formula  system  functional  remark  activation barrier from the adsorbed reactant [eV]
C2H5* dissociation to CH3CH* + H* at the (0001) surface of ruthenium  -  r2SCAN+rVV10//rev-vdW-DF2  the same calculation in rev-vdW-DF2 missed its lab check  0.23
TiBr2* dissociation into TiBr* and Br* on the Si-terminated C49-TiSi2(021) surface (a < c < b)  -  rev-vdW-DF2  this method missed its lab check  0.28
reaction MoH2(EtCp)* → MoH2* + (EtCp)* on Mo(110)  -  RPBE//rev-vdW-DF2  a much lower path may exist; DFT didn't follow the whole path  2.20
reaction Co(acac)* → Co* + acac* on Co(0001)  acac: acetylacetonate  rev-vdW-DF2  this method missed its lab check; the saddle has no imaginary mode on a rigid slab  0.54